DFT results

| Crystal | Symmetry | Method | Result | experiment |
|---|---|---|---|---|
| BaScBi | I4/mmm | r2SCAN+rVV10 | magnetisation 0.11 T; spin polarisation at Fermi level 77 % | - |
| KCaVCl₆ | P-31c | r2SCAN+U+rVV10 | magnetisation 0.092 T | - |
| Cu₅O₄(PO₄)₂ | P2₁/c | r2SCAN | magnetisation 0.058 T; spin polarisation at Fermi level 80 % | - |
| CrVTe₄ | C2/m | r2SCAN+rVV10 | magnetisation 0.29 T; spin polarisation at Fermi level 37 % | - |
| Zr₂Fe₂Ni₅ | C2/m | r2SCAN | magnetisation 0.60 T; spin polarisation at Fermi level -10 % | - |
| TaCoNi₁₄ | Amm2 | r2SCAN | magnetisation 0.63 T; spin polarisation at Fermi level -71 % | - |
| VFe₄Sn | F-43m | r2SCAN | magnetisation 1.21 T; spin polarisation at Fermi level 16 % | - |
| FeNi | P6₃/mmc | r2SCAN | magnetisation 1.83 T; spin polarisation at Fermi level -70 % | FeNi (fcc, Fm-3m): saturation magnetisation 1.6 T |